- VScB<sub>4</sub> (space group P6/mmm): r2SCAN meta-GGA E<sub>form</sub> -0.89 eV/atom
- Li13Ag3 (space group Pm-3m): r2SCAN meta-GGA E<sub>form</sub> -0.08 eV/atom
- W<sub>2</sub>SrO<sub>6</sub> (space group C2/m): HSE06 hybrid DFT E<sub>form</sub> -2.38 eV/atom
- Nb<sub>2</sub>Ge (space group Pnma): r2SCAN meta-GGA E<sub>form</sub> -0.51 eV/atom
- La<sub>2</sub>Ba<sub>2</sub>O<sub>5</sub> (space group Cmce): HSE06 hybrid DFT E<sub>form</sub> -3.05 eV/atom
- Y2AuSn (space group Amm2): r²SCAN+rVV10 E<sub>form</sub> -0.92 eV/atom
- NiMg<sub>2</sub>Sc (space group I4/mmm): r2SCAN meta-GGA E<sub>form</sub> -0.19 eV/atom
- BiY<sub>2</sub>O<sub>2</sub> (space group I4/mmm): r²SCAN+rVV10 E<sub>form</sub> -2.99 eV/atom
- Y3ThN4 (space group Cmmm): r2SCAN meta-GGA E<sub>form</sub> -1.90 eV/atom
- Ga<sub>8</sub>Pd<sub>3</sub>Ho<sub>3</sub> (space group Immm): r2SCAN meta-GGA E<sub>form</sub> -0.77 eV/atom
- Sc<sub>3</sub>As<sub>2</sub>S (space group Immm): r²SCAN+rVV10 E<sub>form</sub> -1.82 eV/atom
- NiCo<sub>3</sub> (space group P6<sub>3</sub>/mmc): r2SCAN meta-GGA E<sub>form</sub> -0.02 eV/atom